Relaxed structures from a DFT study of Ge on Al's site next to Si on Al's site in AlN (P63mc)

They can include metastable forms, forms that only their symmetry keeps from distorting, and reference structures, such as a clean host or a free molecule. Many lattices were held, and may come from another functional. Learned potentials proposed many of the starting structures, and made any amorphous part.

A supercell with the defect (78 Al, 1 Ge, 80 N and 1 Si atoms, charge -1, net moment 1 μB), relaxed in HSE06:
160
Lattice="-12.4285 0 0 6.2142 -5.3817 9.9579 -1.5536 13.4542 0" pbc="T T T"
Al -12.423 1.756 0.037
Al -9.335 1.78 0
Al -10.883 4.47 0.007
Al -12.42 7.186 0.001
Al -9.319 7.159 0.008
Al -4.648 9.886 0.001
Al -6.195 12.561 0.01
Al -3.063 12.573 0.032
Ge -12.638 12.688 0.219
N -7.793 -0.912 1.887
N -4.671 -0.895 1.906
N -1.573 -0.902 1.942
N -9.352 1.778 1.907
N -6.232 1.78 1.892
N -3.107 1.792 1.901
N -0.007 1.818 1.948
N -10.881 4.491 1.909
N -7.771 4.478 1.892
N -4.663 4.475 1.876
N -1.559 4.496 1.896
N -9.322 7.172 1.905
N -6.214 7.176 1.882
N -3.104 7.182 1.882
N 0.004 7.196 1.901
N -10.875 9.892 1.881
N -7.769 9.868 1.9
N -4.663 9.872 1.905
N -1.55 9.899 1.901
Al -4.657 6.274 2.439
Al -7.794 0.88 2.49
Al -4.666 0.897 2.484
Al -1.55 0.895 2.513
Al -9.329 3.58 2.484
Al -6.218 3.575 2.462
Al -3.104 3.586 2.472
Al -0.01 3.604 2.506
Al -10.878 6.284 2.49
Al -7.764 6.275 2.471
Al -1.55 6.29 2.471
Al -9.33 8.977 2.475
Al -6.214 8.969 2.476
Al -3.1 8.98 2.469
Al 0.003 9.001 2.491
Al -7.781 11.666 2.485
Al -4.677 11.667 2.504
Al -10.902 0.93 2.632
Al -10.877 11.661 2.585
Al -1.595 11.666 2.63
N 1.537 -0.889 2.77
N -4.654 6.266 4.333
N -6.201 -1.791 4.384
N -3.134 -1.789 4.399
N -7.771 0.894 4.4
N -4.663 0.899 4.39
N -1.56 0.903 4.42
N -9.312 3.606 4.384
N -6.209 3.579 4.364
N -3.106 3.591 4.379
N -0.015 3.621 4.409
N -7.748 6.278 4.379
N -1.552 6.287 4.377
N 1.555 6.28 4.388
N -3.112 8.95 4.369
N -9.315 8.95 4.369
N -6.21 8.959 4.384
N 0.002 8.972 4.396
N -9.212 -1.859 4.502
N -0.121 -1.861 4.531
N 1.548 1.033 4.533
Al 1.551 -0.899 4.767
Al -7.759 4.48 4.95
Al -4.663 4.483 4.915
Al -6.185 7.162 4.933
Al -3.115 7.168 4.916
Al -7.739 -0.904 5.022
Al -4.669 -0.897 4.987
Al -1.596 -0.895 5.031
Al -9.305 1.825 5.026
Al -6.216 1.79 4.971
Al -3.114 1.799 4.983
Al -0.023 1.833 5.032
Al -1.562 4.501 4.981
Al 1.557 4.488 4.984
Al -9.312 7.172 4.955
Al 0.004 7.177 4.978
Al -1.571 9.832 5.018
Al 1.574 9.839 5.016
Al -7.775 9.865 4.954
Al -4.651 9.872 4.953
N -6.209 -3.61 6.843
N -3.087 -3.584 6.841
N 1.552 -0.904 6.827
N -7.755 4.469 6.837
N -4.662 4.557 6.823
N -3.171 7.136 6.826
N -9.295 7.177 6.844
N -0.008 -3.638 6.911
N 3.111 -3.619 6.907
N -7.738 -0.892 6.915
N -4.665 -0.902 6.891
N -1.581 -0.882 6.922
N -6.198 1.81 6.875
N -3.125 1.817 6.885
N -0.024 1.815 6.924
N 3.134 1.807 6.918
N -1.563 4.494 6.884
N 1.563 4.491 6.887
N -6.085 7.103 6.864
N -0.006 7.164 6.881
Al 0.008 -1.796 7.419
Al 3.097 -1.791 7.424
Al 1.554 0.88 7.42
Si -4.598 6.242 7.419
Al -7.749 6.255 7.417
Al -6.186 8.971 7.413
Al -6.206 -1.821 7.494
Al -3.115 -1.803 7.486
Al -7.75 0.901 7.486
Al -4.661 0.894 7.476
Al -1.569 0.909 7.489
Al -6.216 3.601 7.456
Al -3.106 3.607 7.488
Al 0.003 3.605 7.484
Al 3.119 3.599 7.482
Al -1.561 6.274 7.488
Al 1.577 6.289 7.48
Al -3.128 8.959 7.471
Al 0.005 8.954 7.49
Al 3.121 8.959 7.476
N -4.372 6.109 9.075
N -4.659 -4.362 9.241
N -7.859 6.218 9.246
N -0.002 -1.806 9.347
N 1.555 0.893 9.349
N -1.567 -4.502 9.362
N 1.554 -4.485 9.383
N 4.654 -4.479 9.367
N -6.221 -1.808 9.39
N -3.106 -1.797 9.384
N 3.107 -1.792 9.35
N -4.662 0.888 9.375
N -1.553 0.893 9.383
N 4.674 0.903 9.38
N -6.202 3.596 9.351
N -3.091 3.551 9.378
N 0.009 3.603 9.378
N 3.113 3.59 9.379
N -1.516 6.289 9.376
N 1.571 6.298 9.379
Al -0.01 -3.598 9.943
Al 3.111 -3.583 9.948
Al -1.548 -0.907 9.943
Al 1.551 -0.906 9.923
Al 4.66 -0.902 9.946
Al 0.006 1.797 9.934
Al 3.107 1.792 9.935
Al -4.646 4.503 9.933
Al -3.119 7.152 9.937
Al -1.553 4.491 9.956
Al 4.672 4.501 9.952
